First-principles data

gas-phase dissociative electron attachment e⁻ + Hf(NMe2)(OH)3 → Hf(NMe2)(OH)2 + OH⁻
functional: ωB97M-V//ωB97X-D3(BJ)
remark: not checked against measurements
0 K thermochemical threshold energy: 3.95 eV

gas-phase dissociative electron attachment e⁻ + AuCl(CNMe) → AuCl⁻ + CNMe, CNMe: methyl isocyanide
functional: B2GP-PLYP-D3(BJ)//ωB97X-D3(BJ)
remark: not checked against measurements
0 K thermochemical threshold energy: 0.84 eV

dissociative electron attachment to gas-phase As(O)H yielding H⁻ and AsO
functional: B2GP-PLYP-D3(BJ)//ωB97X-D3(BJ)
remark: not checked against measurements
0 K thermochemical threshold energy: 1.87 eV

gas-phase dipolar dissociation e⁻ + MnCl(CO)2 → MnCl(CO)⁻ + CO⁺ + e⁻
functional: r2SCAN-D4//ωB97X-D3(BJ)
remark: not checked against measurements
0 K thermochemical threshold energy: 13.23 eV